First-principles data

* Nb₅Cr (Cmmm, #65): rVV10 DOS within ~0.2 eV of E_F 1.278 states/eV per atom